First-principles data

With B3LYP, we obtain for La16LuBi15O48 in R3 a computed electronic band gap E$_g$ with SOC included of 4.31 eV, a volumetric mass density of 7.14 g/cc and an energy above the lowest-energy combination of other phases of 98 meV per atom.